Computed values

An O atom (bonded to 2 In and 2 Ga; to 2 In and 1 Ga without the defect; 2.84 Å from the defect) at interstitial H (charge -1; as a hydroxyl; nearest metals Ga at 2.4 Å, In at 2.5 Å, Zn at 2.6 Å, In at 2.6 Å and Ga at 3.5 Å) in InGaZnO4 quenched into the amorphous state at 3 K ps⁻¹ was studied in LAK on r2SCAN geometries (remark: such values missed their lab check; a learned potential made the glass; metals trap two of the electrons, and in HSE06 such forms are almost never as stable as charge +1; includes a lasting rearrangement of the glass), where its quadrupole coupling C_Q of ¹⁷O equals 1.71 MHz.